formula, space group, case, theory, remark, result
the aqueous equilibrium [Ce(H2O)8]³⁺ + C5H8NO2⁻ ⇌ [Ce(C5H8NO2)(H2O)7]²⁺ + H2O, -, "ligand, in any protonation state: L-prolinate", ωB97M-V/SMD//B3LYP-D4 with 12 explicit outer waters, this method missed its lab check; the method's mean absolute error on like measurements is 2.5 log units, log10 of the association constant at 25 °C 4.9; Δ_rG⦵(25 °C) -28.2 kJ/mol
alpha-Al2O3, R-3c, "La on Al's site next to Zr on Al's site, charge +2, spin 1/2, about C1 symmetry, nucleus: Zr with 6 O at 2.00 to 2.10 Å, part of the defect, 5.41 Å from the atom with the most spin", HSE06, the isotropic part is numerically unsure by about 3 MHz; the isotropic part lacks core polarization, zirconium-91 principal hyperfine coupling (smallest in magnitude) 0.08 MHz; ⁹¹Zr hyperfine interaction tensor eigenvalue of second-largest magnitude 0.21 MHz; ⁹¹Zr principal hyperfine coupling constant of largest magnitude 0.26 MHz
"rearranged, otherwise clean β-Ga2O3(010) slab with HBr adsorbed at an areal density of 7.3 nm⁻²", -, "removal of one surface atom as GaBr3(g), 1.37 nm² supercell", r²SCAN+rVV10, "not checked against measurements; a rebuilt layer, which a real surface needn't reach; an upper bound", "minimum removal energy over the sites sampled, any ligands coming from the surface 1.53 eV"
β-Si3N4(0001) surface with 6.0 NH2 and 6.0 NH groups per nm², -, "C atom (in a molecule with no bond to the surface; bonded to N and 2 C; C-N 1.37 Å, C-C 1.40 to 1.41 Å) of intact adsorbed benzotriazole, adsorbed at a surface density of 0.67 × 10¹⁴ per cm²", HSE06 ΔSCF on r²SCAN+rVV10 geometries, not checked against measurements, "core-level C 1s binding-energy shift (relative to C bonded to N and 2 C in gaseous benzotriazole, 1.38, 1.40 and 1.41 Å from its heavy neighbours) -1.56 eV"
the gas-phase protolysis TiBr3Cl + HCl → TiBr2Cl2 + HBr, -, -, ωB97M-V//ωB97X-D3(BJ), this method missed its lab check on activation energies, "enthalpy of activation at 298 K (singlet pathway, from separated reactants) 59.7 kJ/mol"
wurtzite zinc oxide, -, "Mn_Zn center, spin-5/2 defect with charge 0 in a roughly C_3v configuration", PBEsol on HSE06 geometries, -, N↑ − N↓ summed over all Mn atoms 4.45 electrons; N↑ − N↓ summed over all O atoms 0.43 electrons; N↑ − N↓ summed over all Zn atoms 0.12 electrons
SiO2 on (1-100)-oriented SiC (4H polytype), -, "O vacancy (charge +1; spin moment 1 μB; 4.6 Å into the amorphous SiO2 from the interface; nearest its centre are Si at 2.1 Å, O at 2.7 Å and O at 2.8 Å) in a stack", PBEsol on HSE06 geometries, atoms' shifts narrowly missed their lab check; one small model of the interface; atoms move off their sites, "defect-induced Si 2p core-level binding-energy shift without final-state effects, for an individual atom 3.4 Å from the defect centre 0.19 eV; defect-induced O 1s core-level binding-energy shift without final-state effects, for an individual atom 3.5 Å from the defect centre 0.15 eV; defect-induced Si 2p core-level binding-energy shift without final-state effects, for an individual atom 3.5 Å from the defect centre 0.45 eV; defect-induced O 1s core-level binding-energy shift without final-state effects, for an individual atom 3.6 Å from the defect centre 0.44 eV; change in O 1s binding energy on introducing the defect (initial-state model, single atom, lower in value of 2 kinds of site 3.7 Å from the defect centre) 0.24 eV; defect-induced ΔE_B(O 1s) (initial state, one atom 3.7 Å from the defect center, higher of 2 distinct values there) 0.58 eV"
bare Ta(110) surface, -, "Al atom (in C5H12AlO; bonded to O and 2 C, and to 2 Ta of the surface) of reacted AlMe2(OiPr) (split into C5H12AlO (on Ta) and H (on Ta)), adsorbed at a surface density of 0.81 × 10¹⁴ per cm²", r²SCAN ΔSCF on r²SCAN+rVV10 geometries, not checked against measurements; other products may be lower, "core-level Al 2p3/2 binding-energy shift (relative to Al bonded to O and 2 C in gaseous AlMe2(OiPr), after adding the adsorbate-free surface's work function) -1.69 eV; initial-state part of the Al 2p3/2 shift (relative to Al bonded to O and 2 C in gaseous AlMe2(OiPr), after adding the adsorbate-free surface's work function) 1.34 eV; final-state (screening) part of the Al 2p3/2 shift (relative to Al bonded to O and 2 C in gaseous AlMe2(OiPr), after adding the adsorbate-free surface's work function) -3.03 eV"
amorphous In-Ga-Zn oxide (In:Ga:Zn = 1:4:1), -, "Zn atom (bonded to 3 O and 1 H; to 4 O without the defect; 1.73 Å from the defect) at an O vacancy holding two H (charge 0; as two H on metals; the missing O was bonded to 1 In, 1 Ga and 2 Zn; nearest metals Zn at 1.9 Å, Zn at 2.0 Å, In at 2.2 Å, Ga at 2.3 Å and Ga at 3.6 Å)", HSE06 on r²SCAN geometries, such values missed their lab check; a learned potential made the glass; includes a lasting rearrangement of the glass, ⁶⁷Zn quadrupolar coupling constant C_Q -19.4 MHz
Mn on Mo's site beside an adatom of H in free-standing monolayer 2H-MoSe2, -, -, r²SCAN+rVV10 with spin–orbit coupling, the same atoms are lower as another defect; such values missed their lab check, (+/0) CTL above the VBM 0.24 eV; (+/0) CTL below the CBM 1.22 eV; vacuum-aligned ε(+1/0) -5.24 eV; (0/-) CTL above the VBM 1.02 eV; (0/-) CTL below the CBM 0.44 eV; vacuum-aligned ε(0/-1) -4.46 eV
gaseous AsH(vinyl), -, name: hydrido(vinyl)arsenic, binary-encounter-Bethe (BEB) theory on G0W0 levels//ωB97X-D3(BJ), not checked against measurements, electron impact energy at maximum σ_ion 62 eV
WSi2, I4/mmm, "He trapped at a vacancy of W, He next to 10 Si and 4 W", r²SCAN, not checked against measurements, "E_b of interstitial He to the vacancy (no ZPE, E_b > 0 for attraction) 4.48 eV; interstitial He–vacancy binding energy including zero-point energy (positive = attractive) 4.52 eV"